Task: estimate the HSE03 result for Ti2SnN (11-20) (P63/mmc, no. 194) (6.3-Å-thick slab).
Answer: density of states within about 0.2 eV of the Fermi level 0.349 states/eV per atom

Q: What does r2SCAN give for Pd8AuSn2 (001) (C2/m, no. 12) (12.1-Å-thick slab)?
A: The density of states within about 0.2 eV of the Fermi level is 0.546 states/eV per atom.